Compound  System  Method  Remark  CBM depth below vacuum [eV]
Bi2As2SeTe5  2D slab  DFT (PBEsol)  doubtful  4.36
lead(II) bromide (PbBr2)  2D slab  optB88-vdW  -  4.51
hafnium disulfide (HfS2)  2D slab  HSE06 hybrid DFT  -  4.88
MoSe2  sheet, -1% biaxial strain in its plane  RPBE  -  3.76
InGa5Te6  sheet, +2.4% biaxial strain in its plane  DFT-LDA  -  3.88
PbSn3O4  2D slab  DFT (PBEsol)  doubtful  2.15
InSbSeTe2  2D slab  PBE+rVV10L  doubtful  4.36
ordered MoSe0.5S1.5  2D slab, uniaxial strain of +0.8% parallel to the shortest primitive vector  DFT (PBE)  -  3.95
Sn3Ge5S3Se5  2D slab  DFT (PBE)  doubtful  3.95
Bi2InSbSe6  sheet  PBEsol+D3  doubtful  4.80
lead(II) oxide (PbO)  2D slab  DFT (PBE)  -  2.30
SbNbC2  2D slab, -1.2% in-plane uniaxial strain perpendicular to the shortest lattice vector  DFT (PBEsol)  doubtful  5.15
PbI2  sheet  PBE0@PBE  -  3.21
SrSnF2I2  2D slab  DFT (PBEsol)  doubtful  3.97
copper iodide (CuI)  2D slab  HSE06 hybrid DFT  -  2.28
CoBrCl  sheet  DFT (PBE)  -  5.81